Simulation summary

* Zn3Au3GaSb (R3m, #160): MACE-MPA-0 (machine-learned potential) lowest optical phonon at the zone centre (negative if imaginary) 12.53 cm⁻¹
* GaB2N2P (P3m1, #156), at 15 GPa: DFT-LDA lowest optical phonon at the zone centre (negative if imaginary) 149.1 cm⁻¹
* Fe3Ni5Pt8 (Amm2, #38): PET-OMat-S (machine-learned potential) lowest optical phonon at the zone centre (negative if imaginary) 56.67 cm⁻¹
* NiAs-type IrSn (P63/mmc, #194): DFT (PBEsol) lowest optical phonon at the zone centre (negative if imaginary) 105.0 cm⁻¹
* HfZrNb2O8 (Pm, #6): MACE-MPA-0 (machine-learned potential) lowest optical phonon at the zone centre (negative if imaginary) 79.38 cm⁻¹
* Sb6SeTe8 (Cm, #8): PET-OMat-S+D3(BJ) (machine-learned potential) lowest optical phonon at the zone centre (negative if imaginary) 39.77 cm⁻¹
* Cr4MoCAs4 (P3m1, #156): PET-OMat-S (machine-learned potential) lowest optical phonon at the zone centre (negative if imaginary) 83.47 cm⁻¹
* Al4P2AsSb (Pmm2, #25), -1% uniaxial strain along [010]: GFN1-xTB (tight binding) lowest optical phonon at the zone centre (negative if imaginary) 28.63 cm⁻¹
* LuPb2TaO6 (R3): DFT (PBEsol) lowest optical phonon at the zone centre (negative if imaginary) 52.05 cm⁻¹
* indium gallium zinc oxide (R3m, #160): DFT (PBEsol) lowest optical phonon at the zone centre (negative if imaginary) 86.71 cm⁻¹
* TiMoN2 (Pmm2, #25): PET-MAD-S 1.6 (machine-learned potential) lowest optical phonon at the zone centre (negative if imaginary) 245.0 cm⁻¹
* Ge4C (C2/m, #12): DFT-LDA lowest optical phonon at the zone centre (negative if imaginary) 72.09 cm⁻¹
* gamma-triphosphorus pentanitride, -2.4% biaxial strain in the (001) plane: DFT-LDA lowest optical phonon at the zone centre (negative if imaginary) 273.5 cm⁻¹, mean electronic relative permittivity 5.298, long-wavelength refractive index (mean over directions) 2.302
* hexagonal close-packed yttrium, +2.4% biaxial strain in the (0001) plane, other dimensions held: MEAM (force field) lowest optical phonon at the zone centre (negative if imaginary) 96.84 cm⁻¹
* tantalum(IV) sulfide, ultrathin sheet, +0.75% biaxial strain in its plane: DFT (PBE) lowest optical phonon at the zone centre (negative if imaginary) 214.0 cm⁻¹
* Ge5Si (P3m1, #156): DFT (PBE) lowest optical phonon at the zone centre (negative if imaginary) 56.46 cm⁻¹
* Fe3CoPt3Ni5 (Pmm2, #25): EAM (force field) lowest optical phonon at the zone centre (negative if imaginary) 74.17 cm⁻¹
* BaSrOSe (P4/mmm, #123): DFT (PBE) lowest optical phonon at the zone centre (negative if imaginary) -162.7 cm⁻¹
* ZrTa (P-3m1, #164): PET-OMat-S (machine-learned potential) lowest optical phonon at the zone centre (negative if imaginary) -72.93 cm⁻¹
* Ga3Al2N2As3 (Imm2): PET-MAD-S 1.6 (machine-learned potential) lowest optical phonon at the zone centre (negative if imaginary) 82.20 cm⁻¹
* CsLiTa2O6 (R3m, #160): MACE-MPA-0 (machine-learned potential) lowest optical phonon at the zone centre (negative if imaginary) 102.2 cm⁻¹
* Ag2Cd (I4/mmm, #139), +0.75% biaxial strain in the (001) plane: DFT (PBEsol) lowest optical phonon at the zone centre (negative if imaginary) 124.4 cm⁻¹
* scheelite-type yttrium orthovanadate (I41/a, #88): DFT (PBEsol) lowest optical phonon at the zone centre (negative if imaginary) 149.3 cm⁻¹, mean electronic relative permittivity 5.101, long-wavelength refractive index (mean over directions) 2.259, birefringence (extraordinary less ordinary index) -0.101 [experimental value: YVO4 (I41/amd): size of the birefringence = 0.2225 (single crystal, at 633 nm, 298 K); YVO4 (tetragonal, I41/amd): refractive index = 2.1 (single crystal, average index)]
* ordered Sn0.5Ge0.5C7 (P-4m2, #115), -1% biaxial strain in the (001) plane: DFT (PBE) lowest optical phonon at the zone centre (negative if imaginary) 218.8 cm⁻¹, mean electronic relative permittivity 7.110